Simulation summary

crystal	space group	system	method	remark	result	experiment
B1 CdO (001) surface	-	11.8 Å thick	r²SCAN	-	electron affinity 4.8 eV	-
HfZrTi2O8	Imm2	Al substituting for Ti (site 2 of 2), 25% Al	r²SCAN	-	lattice constant a 6.661 Å; lattice constant b 6.655 Å; lattice constant c 6.180 Å; mean distance from the doped site to its 6 nearest neighbours 1.953 Å; change in volume per atom -1.073 %	-
chalcopyrite ZnGeP2	I-42d	-	MACE-MPA-0 (machine-learned potential)	-	shear modulus (Hill average) 33.74 GPa; Young's modulus (Hill average) 88.00 GPa; elastic constant C11 108.8 GPa; elastic constant C12 57.95 GPa; elastic constant C13 60.79 GPa; elastic constant C33 98.15 GPa	-
In3GaTe2Se2	C2	(100) surface, 12.2 Å film	HSE	-	theoretical smallest direct gap 1.192 eV	-
Li3Cl2I	I4/mmm	-	PBE0@PBE	-	theoretical band gap 6.3 eV	-
InGaAl2O6	R3	-	HSE06@PBE	-	theoretical widest gap near the Fermi level 4.618 eV; theoretical gap between filled and empty levels 4.618 eV	-
ScGa2AlO6	R3	-	GGA-PBE	-	lattice constant a 5.081 Å; lattice constant c 13.55 Å	-
wurtzite BP	P63mc	(11-20) surface, 9.5 Å film	LDA	-	mean distance to the nearest neighbour 1.896 Å; distance between the film's outermost nuclei 7.987 Å; shortest distance between two atoms 1.843 Å	-
K2MnF4	I4/mmm	-	r2SCAN+rVV10	-	largest spin moment on one atom 4.173 μB	ordered moment = 4.5 μB (tetragonal, for Mn, neutron diffraction)
Al3InN4	Pm-3m	-	GGA-PBE	-	energy of mixing from AlN and InN in the Fm-3m structure 264.6 meV/atom	-
WS2	-	ultrathin sheet	revTPSS	-	ionization energy 5.7 eV	-
B20 NiSi (001) surface	P2_13	8.9 Å thick	GGA-PBEsol	-	work function 4.8 eV	NiSi (Pnma): work function = 4.84 eV (approximate value)
HgZnSe2	R3m	-	GGA-PBE	-	formation energy -0.4 eV/atom	-
BiSb (11-20) surface	R3m	9.0 Å thick	PET-MAD-S 1.6 (machine-learned potential)	-	surface energy 0.4 J/m2	-
KLaHf2O6 (100) surface	I-42m	11.4 Å thick	GGA-PBE	doubtful: it includes the strain energy of another functional's geometry	surface energy 1.1 J/m2	-
NbMoAs2	Imm2	(100) surface, 8.3 Å film	LDA	-	density of states within about 0.2 eV of the Fermi level 0.839 states/eV per atom	-
Cd2ZnS3 (100) surface	C2	18.0 Å thick	r2SCAN+D4	-	electron affinity 4.2 eV	-
Zr3SnSi4S2O14	Pm	-	r²SCAN	-	density 4.380 g/cm³; mean distance to the nearest neighbour 1.742 Å; lattice constant a 6.083 Å; lattice constant b 6.636 Å; lattice constant c 7.466 Å; β of the conventional cell 94.16 °	-
TaSSe	P6_3mc	H_i^0, 24-atom host supercell	rev-vdW-DF2	-	density of states within about 0.4 eV of the Fermi level 0.527 states/eV per atom	-
Cd6S4TeSe	C222	-	MACE-MPA-0 (machine-learned potential)	-	bulk modulus 45 GPa	-
Ni3In2Sb2 (001) surface	C2/m	10.3 Å thick	PET-OMat-S (machine-learned potential)	-	surface energy 0.9 J/m2	-
Ta	-	(110) slab, ca. 14 Å thick, outermost tantalum exchanged for titanium	r²SCAN	doubtful	work function 3.9 eV	-
Hf3ZrSe8	P2/m	neutral Hf vacancy (site 1 of 3), 24-atom cell	LDA	-	largest spin moment on one atom 0.000 μB	-
BeSe	P6_3mc	-3% biaxial strain in the (0001) plane	GGA-PBEsol	-	lattice constant a 3.511 Å; lattice constant c 6.036 Å	-